First-principles data

| formula | symmetry | case | functional | remark | result |
|---|---|---|---|---|---|
| ZrSn2S3Se3 | P3m1 | - | HSE06+D3(BJ) | - | lowest Γ-point phonon frequency excluding acoustic modes (imaginary reported as negative) 26.16 cm-1 |
| Ba2SrAs2O8 | R-3m | - | r²SCAN | - | lowest Γ-point phonon frequency excluding acoustic modes (imaginary reported as negative) -37.72 cm-1; orientationally averaged electronic relative permittivity εr,∞ 3.249; directionally averaged long-wavelength refractive index 1.802; double refraction (ne − no) 0.026 |
| RhGeO4 | Cmmm | +1% uniaxial strain along [010] | HSE06 | - | lowest Γ-point phonon frequency excluding acoustic modes (imaginary reported as negative) 154.0 cm-1 |
| HfFe5 | Cmmm | - | SevenNet-0 (machine-learned potential) | doubtful: it relaxed to a cell whose proportions differ from the given one's by over 8% | lowest Γ-point phonon frequency excluding acoustic modes (imaginary reported as negative) -56.48 cm-1 |